First-principles data

When the (100) facet of BaGeS3 [P2_1/c] (outermost layer S, subsurface Ba, from the bulk band edges) is calculated with r²SCAN+rVV10, the CBM depth below vacuum is 2.92 eV.
We ran HSE06 on the (010) facet of Bi2O9W2 [Pbcn] (outermost layer 2 O, subsurface 4 O, from the bulk band edges) and found that its CBM depth below vacuum is 4.47 eV.
When the (100) facet of O4Y2Zn [C2/m] (outermost layer O, subsurface O and Y, from the bulk band edges) is calculated with HSE06, the CBM depth below vacuum is 2.58 eV.
We ran HSE06 on the (011) facet of alpha-stannous sulfide [Pnma] (outermost layer S, subsurface Sn, from the bulk band edges) and found that its CBM depth below vacuum is 3.82 eV. Experiment gives SnS (Pnma) an electron affinity of 3.65 eV (single crystal, 300 K, XPS and IPES).
We ran HSE06 on the (112) facet of Hf3O8Si [I-42m] (outermost layer O, subsurface O and 2 O, from the bulk band edges) and found that its CBM depth below vacuum is 1.85 eV.
We ran r²SCAN on the (001) facet of Se4TeZn5 [I-4m2] (outermost layer half a plane of Zn, subsurface Se, Zn and Te, from the bulk band edges) and found that its CBM depth below vacuum is 3.82 eV.
We ran HSE06 on the (010) facet of Br4Li2Mg [Cmmm] (outermost layer MgBr2, subsurface Br, from the bulk band edges) and found that its CBM depth below vacuum is 1.80 eV.
When the (111) facet of Cu6Fe2S8Sn [P-4m2] (outermost layer Cu4FeS4, subsurface Cu2FeSnS4, from the bulk band edges) is calculated with HSE06, the CBM depth below vacuum is 4.92 eV.
When the (100) facet of LiMn2O4 (lithium manganese(III,IV) oxide) [C2/m] (outermost layer Li, subsurface 2 O, from the bulk band edges) is calculated with r²SCAN+U, the CBM depth below vacuum is 3.99 eV.
We ran r²SCAN on the (001) facet of LaO24Y15 [C2] (outermost layer YO3, subsurface LaY, from the bulk band edges) and found that its CBM depth below vacuum is 0.30 eV.
We ran HSE06 on the (110) facet of BaMoO4 (barium molybdate(VI)) [I4_1/amd] (outermost layer 2 O, subsurface BaMo, from the bulk band edges) and found that its CBM depth below vacuum is 3.06 eV.
We ran HSE06 on the (011) facet of C28H26Mn2N4O10 [P-1] (outermost layer H (out of CH), subsurface 2 H (out of C3H3O), 2 H, half a plane of C, C3HO (out of C3H3O), H, C (out of CH) and CHNO, from the bulk band edges) and found that its CBM depth below vacuum is 2.46 eV.
When the (001) facet of Rb2CoCl4 (dirubidium tetrachlorocobaltate) [Pnma] (outermost layer Rb, subsurface 2 Cl, pattern: 2 of 2 that end so, from the bulk band edges) is calculated with HSE06, the CBM depth below vacuum is 2.07 eV.
We ran HSE06 on the (110) surface of MgSe2O5 [Pbcn] (ending in O over Mg, from the bulk band edges) and found that its CBM depth below vacuum is 2.73 eV.
When the (111) facet of Pb3SnTe4 [P4/mmm] (outermost layer PbTe, subsurface PbTe and PbTe, from the bulk band edges) is calculated with r²SCAN+rVV10, the CBM depth below vacuum is 3.71 eV.
When the (001) facet of La2O6RhSr [P2_1/c] (outermost layer O, subsurface O and SrRh, from the bulk band edges) is calculated with r²SCAN, the CBM depth below vacuum is 3.34 eV.